Simulation summary

aqueous cleavage of the In-O bond of In(OH)2(H2O)-OZn(OH)(H2O)2 (a cluster model of an oxide of In, Ga, Zn or Sn, such as IGZO or ITO) by F⁻, 3 further explicit waters, etchant at 1 mol/L, a path on which the metal first binds the new group | ωB97M-V/SMD//B3LYP-D4 (remark: this method missed its lab check; the metal has fewer neighbors than in many solids, so may react far more easily than its film; the metal may hold too few waters; ωB97M-V's barriers on metals are below measured ones; forms with a further bridge, which can be much lower, were left out) | continuum solvation part of the Gibbs energy barrier at 25 °C -4.6 kJ/mol | zero-point part of the Gibbs energy barrier at 25 °C -3.9 kJ/mol | thermal enthalpy part of the Gibbs energy barrier at 25 °C -2.7 kJ/mol | entropic (-TΔS) part of the Gibbs energy barrier at 25 °C 5.5 kJ/mol